DFT results

monoclinic LiYO$_2$ [P2$_1$/c], (010) surface plane, 9.1 Å thin film | PBEsol | average nearest-neighbor distance 1.953 Å | distance between the top and bottom atomic planes of the slab 7.355 Å | shortest interatomic contact 1.826 Å
NbSiAs, (100) film, approximately 10 Å thick, with Ge on the outermost As sites | PBEsol | average nearest-neighbor distance 2.566 Å | thickness t measured between outermost atomic centres 8.720 Å | nearest-neighbour distance from a substitution site to the rest of the slab 2.667 Å
WZ InAs, (11-20) surface plane, 6.4 Å thin film | LDA | average nearest-neighbor distance 2.593 Å | distance between the top and bottom atomic planes of the slab 4.718 Å | shortest interatomic contact 2.572 Å
Nb, (001) film, approximately 12 Å thick, with Ti on the outermost Nb sites | PBE | average nearest-neighbor distance 2.809 Å | thickness t measured between outermost atomic centres 9.565 Å | nearest-neighbour distance from a substitution site to the rest of the slab 2.771 Å
tungsten molybdenum nitride (WMoN$_2$) [Imm2], (100) surface plane, 8.5 Å thin film | PBEsol | average nearest-neighbor distance 2.109 Å | distance between the top and bottom atomic planes of the slab 6.990 Å | shortest interatomic contact 2.061 Å
AlB2P2As [P3m1], (11-20) surface, 6.7 Å film | PBEsol | average nearest-neighbor distance 2.031 Å | distance between the top and bottom atomic planes of the slab 6.464 Å | shortest interatomic contact 1.894 Å
alpha-Hg2MoO4 [C2/c], sheet, 1 layer | rev-vdW-DF2 | average nearest-neighbor distance 1.917 Å | thickness t measured between outermost atomic centres 4.544 Å | lattice parameter a 4.925 Å | cell parameter along the b axis 8.055 Å
lithium carbide (LiC$_6$) [P6/mmm], (10-10) surface plane, 11.2 Å thin film | PBEsol | average nearest-neighbor distance 1.510 Å | distance between the top and bottom atomic planes of the slab 9.821 Å | shortest interatomic contact 1.294 Å
YIn3, (111) film, about 11 Å thick, with Pd for the outermost In | PBE | average nearest-neighbor distance 2.864 Å | thickness t measured between outermost atomic centres 7.897 Å | nearest-neighbour distance from a substitution site to the rest of the slab 2.813 Å
lead germanide (PbGe$_3$) [P3m1], (11-20) surface plane, 10.5 Å thin film | PBEsol | average nearest-neighbor distance 2.574 Å | distance between the top and bottom atomic planes of the slab 9.525 Å | shortest interatomic contact 2.419 Å
AlInN2 [P4/mmm], (110) surface, 4.4 Å film | PBEsol | average nearest-neighbor distance 2.065 Å | distance between the top and bottom atomic planes of the slab 2.429 Å | shortest interatomic contact 1.927 Å
Ga4PAs3 [Cm], (010) surface, 4.0 Å film | PBE | average nearest-neighbor distance 2.380 Å | distance between the top and bottom atomic planes of the slab 2.648 Å | shortest interatomic contact 2.313 Å
tantalum zirconium nitride (Ta$_2$ZrN$_3$) [P-62m], (10-10) surface plane, 4.6 Å thin film | PBE | average nearest-neighbor distance 2.002 Å | distance between the top and bottom atomic planes of the slab 3.918 Å | shortest interatomic contact 1.929 Å
intermetallic BaSrMg$_2$ [Cm], (010) surface plane, 6.1 Å thin film | PBE | average nearest-neighbor distance 3.306 Å | distance between the top and bottom atomic planes of the slab 4.553 Å | shortest interatomic contact 2.996 Å
alpha-quartz GeO$_2$, (0001) surface plane, 7.6 Å thin film | PBEsol | average nearest-neighbor distance 1.756 Å | distance between the top and bottom atomic planes of the slab 5.540 Å | shortest interatomic contact 1.727 Å
NiSb2, (100) film, about 10 Å thick, with Pb for the outermost Sb | PBE | average nearest-neighbor distance 2.516 Å | thickness t measured between outermost atomic centres 10.33 Å | nearest-neighbour distance from a substitution site to the rest of the slab 2.619 Å